Calculated properties

Al<sub>4</sub>AuNi [Cccm] by PET-OMat-S (machine-learned potential) → bulk modulus 108 GPa
LuSi2NbO8 [I-4m2] by PBE (remark: doubtful: it includes the strain energy of another functional's geometry) → formation energy -2.81 eV/atom